Calculated properties

With r2SCAN+rVV10, we obtain for a surface Al atom (bonded to 5 O, and to N of the adsorbate; 1.9 Å below the adsorbate-free surface's top heavy atom) beside intact adsorbed 1,2,4-triazole on amorphous Al2O3 bearing 7.2 OH groups per square nanometer (θ = 0.90 nm⁻²) (remark: one small patch, and a learned potential made the glass; the surface is metastable, as it has a lower form) a shortest bond length Al-O of 1.82 Å, a longest bond length Al-O of 2.14 Å and a bond length Al-N (to the adsorbate) of 2.02 Å.
Calculations on FeB-type hafnium monosilicide (monocrystalline with (111) top facet, current flow along [01-1], zero surface specularity) with r2SCAN + a Boltzmann size-effect model (remark: not checked against measurements; its bulk resistivity comes from a calculation that missed its lab check) yield a square-wire resistivity at 295 K (5 nm wide) of 82.3 μΩ cm, a square-wire resistivity at 295 K (10 nm wide) of 50.0 μΩ cm and a square-wire resistivity at 295 K (20 nm wide) of 33.5 μΩ cm.
With r2SCAN, we obtain for an O atom (bonded to 2 Ga and 1 Zn; 2.97 Å from the defect) at an O vacancy holding one H (charge -1; as H on metal; the missing O was bonded to 2 Ga and 2 Zn; nearest metals Zn at 1.9 Å, Ga at 2.1 Å, Ga at 2.1 Å, Zn at 2.2 Å and Zn at 3.2 Å) in amorphous GaZnO_x (Ga/Zn = 1/1) (remark: such values missed their lab check; a learned potential made the glass; metals trap two of the electrons, and in HSE06 such forms are almost never as stable as charge +1) a quadrupole coupling C_Q of ¹⁷O of 5.22 MHz and a field-gradient asymmetry η of 0.35.
With rev-vdW-DF2, we obtain for a 7-layer stack of WS2 in AbA BcB CaC AbA BcB CaC AbA stacking (sites lettered from the bottom, anions in capitals) (remark: not checked against measurements) a mean electrostatic potential at layer 2's atoms minus layer 1's (from the bottom) of -52.3 mV, a mean electrostatic potential at layer 3's atoms minus layer 2's (from the bottom) of -61.0 mV, a mean electrostatic potential at layer 4's atoms minus layer 3's (from the bottom) of -61.1 mV, a mean electrostatic potential at layer 5's atoms minus layer 4's (from the bottom) of -61.0 mV, a mean electrostatic potential at layer 6's atoms minus layer 5's (from the bottom) of -61.1 mV and a mean electrostatic potential at layer 7's atoms minus layer 6's (from the bottom) of -68.8 mV.
With rev-vdW-DF2//r2SCAN+rVV10, we obtain for the reaction O-H* + Si(nPr)Cl3 → O-Si(nPr)Cl2* + HCl (first ligand exchange) on hydroxylated monoclinic HfO2(-111), with 2.3 terminal OH and 2.3 bridging OH per nm² (1.31 nm² cell) (remark: not checked against measurements; that state lies past the path's highest saddle) an adsorption energy before reaction (negative if bound) of -1.13 eV.
With HSE06 on r2SCAN+rVV10 geometries, we obtain for the antipolar Pbca phase of Hf0.5Zr0.5O2 with Mg substituted on 3.12% of the cation sites and 1.56% of the O sites vacant for charge compensation (on a (111) polar-phase template at -2% epitaxial strain, in its own energetically favored orientation, one Zr16Hf15MgO63 quasirandom configuration) (remark: not checked against measurements) an energy relative to the polar Pca21 film of -14.5 meV per formula unit.
With transition-state theory on CCSD(T)//PBE0-D3(BJ), we obtain for the gas-phase reaction Hf(OEt)4 + H2S → Hf(OEt)3(SH) + EtOH (remark: not checked against measurements; the saddle lies below the separated products; the barrier from the reactants' complex may be much higher) a log10 of the rate per molecule in s⁻¹ under 100 Pa of the co-reactant (200 °C) of -0.8, a log10 of the rate per molecule in s⁻¹ under 100 Pa of the co-reactant (300 °C) of -0.5 and a log10 of the rate per molecule in s⁻¹ under 100 Pa of the co-reactant (400 °C) of -0.2.
Calculations on an In atom (with a share of the trapped electrons; neighbours O at 2.18, 2.20, 2.22 and 2.25 Å; nearest metal In at 2.80 Å; 2.76 Å from the defect) at interstitial H (charge -1; as a hydroxyl; nearest metals Ga at 2.4 Å, In at 2.6 Å, In at 2.8 Å, Ga at 2.8 Å and In at 2.8 Å) in low-density amorphous structure of InGaZnO4 at 5.53 grams per cubic centimetre with r2SCAN (remark: a learned potential made the glass; the structure isn't a minimum in HSE06; metals trap two of the electrons, and in HSE06 such forms are almost never as stable as charge +1; includes a lasting rearrangement of the glass) yield a gain of s electrons in the atom's sphere (relative to the same atom without the defect) of 0.11.
With r2SCAN+rVV10, we obtain for Ta_Mo–H_ad defect pair in a free-standing trigonal-prismatic (2H) MoTe2 monolayer (remark: the carrier is lower when delocalised; the same atoms are lower as another defect; such values missed their lab check) a transition level above valence band (+1/0) of -0.29 eV, a transition level below conduction band (+1/0) of 1.46 eV and a transition level relative to the vacuum level (+1/0) of -5.36 eV.
Calculations on a H_i-Ga_In pair in bixbyite indium oxide (q = +1, 6-fold coordinated In site, host In–O bond lengths 2.13–2.23 Å) with r2SCAN (remark: such values missed their lab check) yield an initial-state O 1s binding-energy shift from the perfect crystal (mean over 2 atoms 3.7 Å from the defect's centre) of 0.28 eV and an initial-state O 1s binding-energy shift from the perfect crystal (one atom 3.8 Å from the defect's centre) of 0.41 eV.
Calculations on gaseous InCl2(NH2) (name: amidodichloroindium) with binary-encounter-Bethe (BEB) theory on Hartree-Fock orbitals with an ωB97M-V threshold (remark: not checked against measurements) yield a peak total electron-impact ionization cross section of 12.1 Å² and an electron energy at the peak of the ionization cross section of 76 eV.
Calculations on gaseous AlH2(NEtMe) (name: (ethylmethylamido)dihydridoaluminium) with ωB97M-V//ωB97X-D3(BJ) yield a N 2p share of the orbital emptied by vertical ionization of 69 %, a H 1s share of the orbital emptied by vertical ionization of 13 %, a C 2p share of the orbital emptied by vertical ionization of 8 %, a Al 3p share of the orbital emptied by vertical ionization of 7 % and a root-mean-square radius of the orbital emptied by vertical ionization of 1.5 Å.
Calculations on an Al atom (bonded to 6 O at 1.74 to 2.07 Å; 5.8 Å into the amorphous Al2O3 from the interface at the C face (000-1) of 4H-SiC) in a stack of Al2O3 on (0001)-oriented SiC (4H polytype) with HSE06 (remark: one small model of the interface) yield an intrinsic-atomic-orbital (IAO) charge of Al (ground state) of 1.28 e.
With r2SCAN, we obtain for amorphous In-Ga-Zn-O (In:Ga:Zn = 1:3:6) (remark: a learned potential made the glass) a share of Ga atoms with coordination number 4 of 85 %, a share of Ga atoms with coordination number 5 of 14 % and a share of Ga atoms with coordination number 6 of 1 %.
Calculations on the gas-phase dissociative electron attachment e⁻ + SnMe(NH2) → Sn(NH2) + CH3⁻ with r2SCAN-D4//ωB97X-D3(BJ) (remark: not checked against measurements) yield a thermochemical threshold energy at 0 K of 2.39 eV.
Calculations on single-atom Mo on a suspended graphene sheet with a 4N-substituted divacancy rim with HSE06+rVV10 on r2SCAN+rVV10 geometries (remark: the same calculation in r2SCAN+rVV10 missed its lab check) yield a binding energy (at its deepest site, against the free atom, positive if bound) of 6.27 eV, an energy relative to the free atom (at the transition state for passing through) of -6.07 eV, an energy relative to an adatom on the pristine sheet (at its deepest site) of -6.01 eV and an energy relative to an adatom on the pristine sheet (at the transition state for passing through) of -5.81 eV.
Calculations on the fourth intermediate in the aqueous cleavage of the Si-N bond of Si(NHSiH3)2F-NHSiH3 (a cluster model of silicon nitride) by HF with H3PO4 (3 further explicit waters, etchant at 1 mol/L, its parts already together, associative path; at this point: adduct) with ωB97M-V/SMD//B3LYP-D4 yield a Si-N Wiberg bond order (bond to the leaving group) of 0.49, an intrinsic atomic orbital charge on the central Si of 1.83 e, an intrinsic atomic orbital charge on the leaving N of -0.93 e and a Si-O Wiberg bond order (new bond) of 0.60.
Calculations on an antiparallel bilayer of SnS2 in AbC AcB stacking (at +2% biaxial strain, sites lettered from the bottom, anions in capitals) with LDA (remark: not checked against measurements) yield an interlayer spacing between the facing atomic planes of 2.711 Å, an electrostatic potential step (vacuum above minus below) of 39.7 mV, an interlayer shear mode of rigid layers of 24.7 cm-1, an interlayer breathing mode of rigid layers of 35.6 cm-1 and a mean electrostatic potential at the upper layer's atoms minus the lower's of 40.0 mV.
With HSE06 + Boltzmann transport with a constant mean free path, we obtain for CoSn-type RhPb (r2SCAN lattice parameters and atomic positions) (remark: the same calculation in r2SCAN missed its lab check; so anisotropic that a polycrystal's value can lie far from the mean) an ordinary weak-field Hall coefficient at 295 K (negative if electron-like) (field along a) of 0.440 ×10⁻¹⁰ m³/C, an ordinary weak-field Hall coefficient at 295 K (negative if electron-like) (field along c) of -21.8 ×10⁻¹⁰ m³/C and an ordinary weak-field Hall coefficient at 295 K (negative if electron-like) (averaged over directions) of -6.98 ×10⁻¹⁰ m³/C.
With DD-r2SCAN, we obtain for W on Ga's site in zinc-blende GaP (space group F-43m) (net spin 1 μB at charge 0 and 0 μB at charge -1) (remark: such values missed their lab check) an emission width at 0 K (electron capture at charge 0) of 0.12 eV and an emission width at 0 K (hole capture at charge -1) of 0.12 eV.
With RPBE//rev-vdW-DF2, we obtain for SiI2OH(a) → SiIOH(a) + I(a) on the Si-terminated (112) face of the tetragonal polymorph of WSi2 (remark: the saddle has no imaginary mode on a rigid slab) an activation barrier from the adsorbed reactant of 0.02 eV.
With r2SCAN, we obtain for interstitial F in amorphous In-Ga-Zn-O with an In:Ga:Zn atomic ratio of 3:1:1 (averaged over sites, Fermi level at EC, chemical potential from ½F2) (remark: a learned potential made the glass; not checked against measurements) a formation energy (charge -1) of -2.89 eV.
Calculations on the reaction RuO(dmbd)* → Ru(dmbd)* + O* on Ru(10-15) (dmbd: 2,3-dimethylbutadiene) with rev-vdW-DF2 (remark: this method missed its lab check; the barrier may be too low, as DFT didn't follow the whole path) yield an activation barrier from the adsorbed reactant of 0.43 eV.
With r2SCAN-D4//ωB97X-D3(BJ), we obtain for the complex of MoO2(C2H5)Br with Al(C2H5)2Br formed when MoO2Br2 and Al(C2H5)3 exchange ligands in the gas phase (S = 0) (remark: not checked against measurements) an enthalpy at 298 K relative to the separated reactants of -162.4 kJ/mol.